Computed values

Calculations on Ga2Ca5As6 (Pbam, no. 55) with HSE06 with spin-orbit coupling where it matters, averaged at 300 K, over all directions yield an average effective mass of holes with the HSE06 hybrid functional of 0.49 mₑ. Calculations on monolayer WSSe (Se side down) on Mg(10-10) with r2SCAN+rVV10 with HSE06 band edges (remark: this method failed a lab check: a barrier's change between two contacts, against spectra) yield an electron injection barrier of 0.609 eV and a hole injection barrier of 1.32 eV. With r2SCAN+rVV10 with HSE06 band edges, we obtain for Ru(0001) in contact with baddeleyite-structured ZrO2(001) an electron injection barrier of 1.55 eV. Calculations on a cubic GeTe(100)/γ-AgI(100) junction with r2SCAN+rVV10 with HSE06 band edges yield a valence band offset of the film with respect to the substrate of 1.14 eV and a conduction band offset of the film with respect to the substrate of -0.853 eV. With r2SCAN+rVV10 with HSE06 band edges, we obtain for Mo(110) in contact with YF3(010) an electron injection barrier of 3.46 eV. Calculations on a ferroelectric orthorhombic ZrO2(100)/β-NaN3(01-12) junction with r2SCAN+rVV10 yield an ideal work of separation of 0.713 J/m^2, a shortest interatomic distance across the interface of 2.25 Å and an interface dipole potential of 1.61 eV. Calculations on Cu2BaGe (Pmmn, no. 59) with the RPA on the rivals' mixture (on r2SCAN's orbitals) yield an energy relative to the competing phase assemblage in the random-phase approximation of 28 meV per atom. Calculations on a tetragonal CdSiAs2(110)/cubic GaAs(110) junction with r2SCAN+rVV10 yield an ideal work of separation of 1.51 J/m^2, a shortest interatomic distance across the interface of 2.40 Å and an interface dipole potential of -0.0870 eV.